Calculated properties

Crystal & Symmetry & Theory & Bulk elastic modulus [GPa] \\
\hline
Pb$_{3}$CdS$_{3}$Se & No. 47 & PET-OMAD-S (machine-learned potential) & 60 \\
In2Al4N3As3 & P3m1 & MACE-MPA-0 (machine-learned potential) & 94 \\
W$_{3}$MoO$_{6}$ & No. 146 & HSE06 & 324 \\
GaCd$_{2}$NaO$_{4}$ & No. 121 & MACE-MPA-0 (machine-learned potential) & 78 \\
Mo$_{3}$VN$_{4}$ & No. 187 & PBEsol & 375 \\
Mg$_{4}$RbP$_{2}$As & No. 123 & PET-OMat-S+D3(BJ) (machine-learned potential) & 36 \\
PtSiO$_{3}$ & No. 12 & rVV10 & 55 \\
Bi$_{2}$MgCaRb$_{2}$ & No. 115 & PBEsol & 19 \\
MgTiAg4 & Cmmm & HSE06 & 98 \\
NaNb3O8 & C2/c & MACE-MPA-0 (machine-learned potential) & 90 \\
Al$_{6}$AsP$_{2}$Sb$_{3}$ & No. 12 & PET-OMAD-S (machine-learned potential) & 75 \\
HfTi2Mo & Immm & PBEsol & 134 \\
BiSc$_{2}$LiO$_{6}$ & No. 146 & PBEsol & 112 \\
In2GaAl2Sb5 & R3m & PET-MAD-S 1.6 (machine-learned potential) & 46 \\
Zn$_{4}$BeS$_{5}$ & No. 160 & PET-OMAD-S (machine-learned potential) & 79 \\
Zn$_{2}$Hg$_{2}$CdSe$_{5}$ & No. 160 & PBEsol & 55 \\
RuNiAl2 & Fm-3m & PBEsol & 196 \\
Y2Sc3AgSe8 & R3m & PBEsol & 61 \\
HgRb$_{2}$Se & No. 225 & PBEsol & 18 \\
PdCuV$_{6}$ & No. 200 & PBEsol & 208 \\
In$_{2}$YCsI$_{2}$Br$_{4}$ & No. 1 & PBEsol & 9 \\
KBa2BiO5 & Immm & MACE-MPA-0 (machine-learned potential) & 66 \\
InAl4P5 & R3m & GFN1-xTB (tight binding) & 69 \\
Zn$_{6}$Zr$_{2}$Sc & No. 191 & PBEsol & 106 \\